Computed values

Q: What does HSE give for a Hg dopant on a Zn site (Hg_Zn) in Mg5Zn (No. 155) (1 out of 8)?
A: The substitution energy E_sub is -0.57 eV.

Task: estimate the optB88-vdW result for Cu substituting for Si in SiO2 (P6322) (1 in 12) (remark: doubtful: it includes the strain energy of another functional's geometry).
Answer: substitution energy E_sub 10.46 eV

Task: estimate the GGA-PBEsol result for a Mg dopant on a Nb site (Mg_Nb) (12-fold site) in B2Nb3 (No. 127) (1 out of 18).
Answer: substitution energy E_sub 1.53 eV

Task: estimate the r²SCAN+rVV10 result for a Cd dopant on a Fe site (Cd_Fe) in epsilon-iron monosilicide (1 out of 32).
Answer: substitution energy E_sub 3.58 eV

Q: What does HSE give for Sn substituting for W in W (Im-3m) (1 in 54) (remark: doubtful: it includes the strain energy of another functional's geometry)?
A: The substitution energy E_sub is 1.38 eV.

Q: What does HSE give for Ag substituting for Ru in Ta3Ru (Fm-3m) (1 in 8) (remark: doubtful)?
A: The substitution energy E_sub is 2.90 eV.

Q: What does WC give for a Pb dopant on an In site (Pb_In) in Au2InNi2 (No. 15) (1 out of 6) (remark: doubtful: it includes the strain energy of another functional's geometry)?
A: The substitution energy E_sub is 0.96 eV.

Q: What does GGA-PBEsol give for Sr substituting for Ca in CaRu2P2 (I4/mmm) (1 in 5)?
A: The substitution energy E_sub is 0.30 eV.